First-principles data

formula  case  functional  remark  result
adsorbate-free Pt(111) surface  ordered monolayer of the phosphonic acid C12H27O3P (R-PO(OH)2 → RPO3* + H2, R = dodecyl), coverage 5 molecules nm⁻², 1 per surface cell  r2SCAN+rVV10 on rev-vdW-DF2 geometries  not checked against measurements  reaction energy per molecule (from the uncoated surface and the gas, negative if favourable) -0.96 eV; work function of the uncoated surface 5.84 eV
adsorbate-free Ir(111) surface  ordered monolayer of the amine C12H27N (R-NH2 → RNH2*, R = dodecyl), coverage 3.93 molecules nm⁻², 1 per surface cell  BEEF-vdW on rev-vdW-DF2 geometries  not checked against measurements; a thicker slab probably binds a little more strongly  reaction energy per molecule (from the uncoated surface and the gas, negative if favourable) -1.46 eV
clean rutile GeO2 (110) surface  ordered monolayer of the sulfonic acid C18H38O3S (R-SO3H → RSO3* + H*, R = octadecyl, H* on a surface anion), coverage 4.2 molecules nm⁻², 3 per surface cell  rev-vdW-DF2  not checked against measurements; sensitive to the slab's thickness; not every molecule is bonded to the surface; protons moved, so the layer isn't quite the equation's product  reaction energy per molecule (from the uncoated surface and the gas, negative if favourable) -3.25 eV; reaction energy per area (from the uncoated surface and the gas, negative if favourable) -13.7 eV/nm²
bare GaN(10-10)  ordered monolayer of the amine C18H39N (R-NH2 → RNH2*, R = octadecyl), 4.06 molecules per nm², 2 per cell  optB88-vdW on rev-vdW-DF2 geometries  not checked against measurements; protons moved, so the layer isn't quite the equation's product  reaction energy per molecule (from the uncoated surface and the gas, negative if favourable) -3.99 eV
hydroxylated rutile SnO2(110), with 4.7 terminal OH and 4.7 bridging OH per nm²  ordered monolayer of the aminosilane C16H37NSi (O-H* + R-SiMe2(NMe2) → O-SiMe2R* + HNMe2, R = dodecyl), coverage 2.33 molecules nm⁻², 1 per surface cell  optB88-vdW on rev-vdW-DF2 geometries  not checked against measurements; sensitive to the slab's thickness  reaction energy per molecule (from the uncoated surface and the gas, negative if favourable) -2.01 eV
bare (110) surface of NiAl  ordered monolayer of the carboxylic acid C7H5F9O2 (R-COOH → RCOO* + ½ H2, R = 1H,1H,2H,2H-perfluorohexyl), coverage 3.46 molecules nm⁻², 2 per surface cell  r2SCAN+rVV10 on rev-vdW-DF2 geometries  not checked against measurements  reaction energy per molecule (from the uncoated surface and the gas, negative if favourable) -1.91 eV; work function of the uncoated surface 4.88 eV
adsorbate-free Rh(111) surface  ordered monolayer of the thiol C2H6S (R-SH → RS* + ½ H2, R = ethyl), coverage 5.36 molecules nm⁻², 1 per surface cell  BEEF-vdW on rev-vdW-DF2 geometries  not checked against measurements  reaction energy per molecule (from the uncoated surface and the gas, negative if favourable) -1.52 eV; work function of the uncoated surface 5.36 eV
pristine m-ZrO2(001)  ordered monolayer of the sulfonic acid C8H18O3S (R-SO3H → RSO3* + H*, R = octyl, H* on a surface anion), coverage 2.48 molecules nm⁻², 2 per surface cell  rev-vdW-DF2  not checked against measurements; the surface may rebuild to a lower form; includes a rearrangement of the surface  reaction energy per molecule (from the uncoated surface and the gas, negative if favourable) -3.34 eV; reaction energy per area (from the uncoated surface and the gas, negative if favourable) -8.3 eV/nm²
adsorbate-free Ni(111) surface  ordered monolayer of the thiol C18H38S (R-SH → RS* + ½ H2, R = octadecyl), coverage 3.85 molecules nm⁻², 1 per surface cell  optB88-vdW on rev-vdW-DF2 geometries  not checked against measurements  reaction energy per molecule (from the uncoated surface and the gas, negative if favourable) -3.62 eV
bare (110) surface of RuAl  ordered monolayer of the carboxylic acid C7H5F9O2 (R-COOH → RCOO* + ½ H2, R = 1H,1H,2H,2H-perfluorohexyl), coverage 2.28 molecules nm⁻², 2 per surface cell  optB88-vdW on rev-vdW-DF2 geometries  not checked against measurements; r2SCAN+rVV10's magnetism here may be an artefact  reaction energy per molecule (from the uncoated surface and the gas, negative if favourable) -1.98 eV
bare (0001)-oriented α-Al2O3 substrate  ordered monolayer of the thiol C18H38S (R-SH → RS* + H*, R = octadecyl, H* on a surface anion), coverage 2.56 molecules nm⁻², 1 per surface cell  BEEF-vdW on rev-vdW-DF2 geometries  not checked against measurements  reaction energy per molecule (from the uncoated surface and the gas, negative if favourable) -2.39 eV
bare Ag(111)  ordered monolayer of the phosphonic acid C2H7O3P (R-PO(OH)2 → RPO3H* + ½ H2, R = ethyl), 3.97 molecules per nm², 2 per cell  BEEF-vdW on rev-vdW-DF2 geometries  not checked against measurements  reaction energy per molecule (from the uncoated surface and the gas, negative if favourable) -0.87 eV; work function of the uncoated surface 4.67 eV